Calculated properties

CH$_{3}$CH$_{2}$OH* dissociation to CH$_{3}$CHOH* + H* on O/Mo(110) with 10.7 O atoms/nm², lateral cell area: 1.12 nm² by optB88-vdW//rev-vdW-DF2 (remark: the same calculation in rev-vdW-DF2 missed its lab check on clean surfaces' barriers; the layer rearranges into a lower form than its reference; the layer has a lower arrangement that the search missed) -> activation barrier for the back reaction starting from separately adsorbed products 1.07 eV
H transfer to the surface (SiH$_{2}$I$_{2}$* → SiHI$_{2}$* + H*) on the Si-terminated Mo$_{3}$Si(110) slab with a preadsorbed Cl layer of 8.9 atoms nm⁻², lateral cell area: 1.35 nm² by rev-vdW-DF2 (remark: this method missed its lab check on clean surfaces' barriers; the surface itself rearranges; the barrier may be too high, as the path starts above the reactants' lowest state; the layer rearranges into a higher form than its reference, and a lower one may exist) -> activation barrier for the back reaction starting from separately adsorbed products 1.65 eV
the reaction CH3* → CH2* + H* on Si-terminated NbSi2(10-12) precovered with 7.8 CH3 per nm², 1.53 nm² cell by optB88-vdW//rev-vdW-DF2 (remark: the same calculation in rev-vdW-DF2 missed its lab check on clean surfaces' barriers; the surface itself rearranges; an adsorbed state may be short-lived; the layer rearranges into a higher form than its reference, and a lower one may exist; may include a further rebuilding of the surface) -> activation barrier for the back reaction starting from separately adsorbed products 0.83 eV
N$_{2}$O* → NO* + N* on Ir(111) already carrying 7.8 × 10¹⁴ CO/cm², lateral cell area: 1.03 nm² by rev-vdW-DF2 (remark: this method missed its lab check on clean surfaces' barriers; the barrier may be too high, as the path starts above the reactants' lowest state; the layer rearranges into a higher form than its reference, and a lower one may exist) -> activation barrier for the back reaction starting from separately adsorbed products 1.54 eV, energy of the activated complex relative to the reactant in the gas phase 0.41 eV, E$_{TS}$(covered) − E$_{TS}$(clean), both relative to the gas phase 0.66 eV
SiH$_{2}$I$_{2}$* → SiHI$_{2}$* + H* on Co/Si-terminated CoSi(100) with 3.4 preadsorbed CH$_{2}$CHCH$_{2}$ per nm², lateral cell area: 1.17 nm² by rev-vdW-DF2 (remark: this method missed its lab check on clean surfaces' barriers; the layer rearranges into a higher form than its reference, and a lower one may exist) -> activation barrier for the back reaction starting from separately adsorbed products 0.14 eV, energy of the activated complex relative to the reactant in the gas phase -1.49 eV
Si$_{3}$H$_{8}$* → SiH$_{3}$SiHSiH$_{3}$* + H* step on CsCl-type RuSi(110) with Ru/Si termination and a tmm precoverage of 2.1 nm⁻², 0.97 nm² cell, tmm: trimethylenemethane by RPBE//rev-vdW-DF2 (remark: the surface itself rearranges; a bond is so stretched that an adsorbate may be little more than its pieces; the layer rearranges into a higher form than its reference, and a lower one may exist; the barrier may be far too high, as the path may not begin at the reactant's lowest pose) -> activation barrier for the back reaction starting from separately adsorbed products 0.56 eV
SiHCl$_{3}$(ads) → SiHCl$_{2}$(ads) + Cl(ads) on iPr-dad-precovered (0.6 nm⁻²) Ni/Si-terminated NiSi(111), 1.54 nm² cell, iPr-dad: 1,4-diisopropyl-1,4-diazabutadiene by RPBE//rev-vdW-DF2 (remark: the path may rise further; only an estimate, as no saddle converged) -> activation barrier for the back reaction starting from separately adsorbed products 1.80 eV
reaction Rh(C$_{2}$H$_{4}$)$_{2}$* → Rh(C$_{2}$H$_{4}$)* + C$_{2}$H$_{4}$* on the Al/Rh termination of RhAl(110) precovered by Al(CH$_{3}$) at 4.0 per nm², lateral cell area: 1.01 nm² by rev-vdW-DF2 (remark: this method missed its lab check on clean surfaces' barriers; the layer rearranges into a lower form than its reference) -> activation barrier for the back reaction starting from separately adsorbed products 1.84 eV